Simulation summary

Co$_{13}$Fe$_{4}$SmTm (R3m, #160) was studied in DFT-PBE, where its average volume per atom equals 12.9 Å^3/atom.
Within revPBE, TaSbO5 (Amm2) is found to have an average volume per atom of 14.3 Å^3/atom.